crystal, space group, case, method, remark, e²qQ/h of ⁴⁷Ti [MHz]
rutile TiO2, P42/mnm, "Os on Ti's site, charge +1, spin 3/2, about D2h symmetry, nucleus: Ti with 6 O at 1.91 to 2.01 Å, 3.6 Å from the atom with the most spin, mean of 4 alike", r2SCAN on HSE06 geometries, not checked against measurements, -17.1